{"formula": "MoSn3S6Se2", "sg": "C2/m", "xc": "r2SCAN", "density [g/cm³]": 4.607, "mean distance to the nearest neighbour [Å]": 2.520, "lattice constant a [Å]": 12.77, "lattice constant b [Å]": 7.544, "lattice constant c [Å]": 7.314, "β of the conventional cell [°]": 124.8}